Simulation summary

MgCu5S5Se (P3m1), (0001) plane strained biaxially by +0.75% by MACE-MPA-0 (machine-learned potential) => volume 19.5 Å3/atom
Xe (Fm-3m) by LAK => strong optical absorption onset E_onset at 10 μm⁻¹ 7.139 eV, R(589 nm) 4.006 %, index of refraction n for 589 nm light 1.500, absorption index k at 589 nm 0.000, index of refraction n for 193 nm light 1.806, absorption index k at 193 nm 0.011; vs measured: Xe (solid, Fm-3m): refractive index = 1.443 (at 546.1 nm, solid at the triple point)
Y5Zn3 (P63/mcm) by SevenNet-0 (machine-learned potential) (remark: without LO-TO splitting) => highest optical phonon frequency at Γ 156 1/cm
In3Al2N2P3 (R3m), (0001) plane strained biaxially by -3% by r2SCAN meta-GGA => total energy per atom referenced to zero strain 23.05 meV atom⁻¹, average of the two in-plane principal stresses (tension taken as positive) -6.500 GPa
Co2CuAl4 (I4/mmm) by r2SCAN meta-GGA => elastic constant C44 71.02 GPa, Poisson's ratio (Voigt–Reuss–Hill average) 0.268, polycrystalline longitudinal sound velocity 6.385 km/s, speed of sound (shear waves, polycrystal) 3.596 km/s, Debye temperature (elastic) 503.2 K
Cr2Co3Sn2 (R3m) by r2SCAN meta-GGA (remark: doubtful: it includes the strain energy of another functional's geometry) => ΔEf 0.15 eV atom⁻¹
Zn2Sc3AlO8 (R-3m) by GGA-PBEsol => directionally averaged hole effective mass (harmonic mean) 0.973 m_0
MnIrNiAl (Pmmm) by GGA-PBEsol => electronic density of states near the Fermi level (within about 0.2 eV) 0.441 states/eV per atom, Fermi-surface average of vF 4.055 10⁵ m/s, spin polarisation near the Fermi level 8.67 %, largest local spin magnetic moment μ_spin 3.404 μ_B, MAE (positive for easy axis) -0.930 meV atom⁻¹, E_MCA/V (easy axis positive) -11.67 MJ/m³
WTa2Al8 (C2/m), ε_[001] = -2%, uniaxial by PET-MAD-S 1.6 (machine-learned potential) => total energy per atom referenced to zero strain 3.575 meV atom⁻¹, axial stress under uniaxial loading (tensile positive) -3.868 GPa
MgBeZn2S4 (I-42m) by HSE06 hybrid DFT => theoretical VBM–CBM gap 4.15 eV
C10H10F6ClN2P (C2/m) by PET-MAD-S 1.6+D3(BJ) (machine-learned potential) => volume 11.5 Å3/atom
Ga3BPAs2Sb (P1) by r2SCAN meta-GGA => electron effective mass 0.19 m_0